Simulation summary

According to GFN1-xTB (tight binding), Ga6PAs5 (R3) has a bulk modulus K of 57 GPa.
At the MACE-MPA-0 (machine-learned potential) level, LuSc2InN4 (P2/m) shows a bulk modulus K of 184 GPa.
According to PET-OMat-S (machine-learned potential), Heusler SnRu2Zr has a bulk modulus K of 188 GPa.
At the PET-OMat-S (machine-learned potential) level, AuCu2Fe (R-3m) shows a bulk modulus K of 142 GPa.
At the MACE-MPA-0 (machine-learned potential) level, AgPt6Fe (I4/mmm) shows a bulk modulus K of 218 GPa.
At the HSE06 hybrid DFT level, Pt2CaGeSi (P4/nmm) shows a bulk modulus K of 119 GPa.
According to DFT (PBEsol), MnEu2H6 (P-3m1) has a bulk modulus K of 65 GPa.
At the PET-MAD-S 1.6 (machine-learned potential) level, Pd4Sr2As3Sb (P-4m2) shows a bulk modulus K of 90 GPa.
At the MACE-MPA-0 (machine-learned potential) level, LiHf3O6 (Cm) shows a bulk modulus K of 158 GPa.
At the r2SCAN meta-GGA level, Cu2Pd6B (Fm-3m) (at the lattice parameters of Pd6Ag2B) shows a bulk modulus K of 117 GPa.
At the MACE-MPA-0 (machine-learned potential) level, Au2Pd6W (C2/m) shows a bulk modulus K of 178 GPa.
According to MACE-MPA-0 (machine-learned potential), SrAg3 (P63/mmc) has a bulk modulus K of 30 GPa.
According to PET-OMat-S (machine-learned potential), Pd2Co5Mn3 (P3m1) has a bulk modulus K of 166 GPa.
At the PET-OMat-S (machine-learned potential) level, MgCs2Si (Cmcm) shows a bulk modulus K of 10 GPa.
According to DFT (PBEsol), Mn23B6 (Fm-3m) (1.5 GPa) (remark: doubtful) has a bulk modulus K of 278 GPa.
At the HSE06 hybrid DFT level, In2Pd (I4/mcm) shows a bulk modulus K of 83 GPa.